When a neutral nickel monovacancy in δ-Al3Ni2 (periodic cell with 30 atoms) is calculated with DFT-PBE, the near-Fermi-level density of states (DOS, window half-width ≈ 0.4 eV) is 0.307 states/eV per atom.

When Ga3AlN2P2 (No. 35) is calculated with PET-OMat-S (machine-learned potential), the G_VRH is 64.94 GPa, the VRH Young's modulus is 162.0 GPa, the Hill-averaged Poisson ratio is 0.247, the empirical Vickers hardness estimate is 9.806 GPa, the longitudinal sound speed in the polycrystalline material is 6.703 km/s and the transverse elastic wave velocity in the polycrystal is 3.885 km/s.

When an isolated sheet of MoSeTe (No. 6) (2-layer slab) is calculated with DFT (LDA) (remark: doubtful), the E_vac − E_CBM is 4.18 eV.

We ran DFT-PBEsol on an aluminum-on-cadmium substitution (site 2 of 2) in MgCd2ZnSe4 (No. 1) (1 of 8 replaced) and found that its theoretical largest energy gap near the Fermi level is 1.060 eV and its theoretical occupied-unoccupied gap is 0.000 eV.